Calculated properties

orthorhombic W₃Ti (Immm, orthorhombic), (010) facet, 8.9 Å film by EAM (force field) => γ_surf 2.16 J/m²
monoclinic strontium tellurate (SrTeO₄) (P2/c, monoclinic), (010) facet, 18.1 Å film by r²SCAN => γ_surf 0.48 J/m²